Calculated properties

Within HSE06, NaRa₂O₆I (No. 225) is found to have a formation energy per atom of -1.8 eV/atom.
Within r²SCAN, Ga₅AlP₄Sb₂ (No. 25) is found to have a formation energy per atom of -0.4 eV/atom.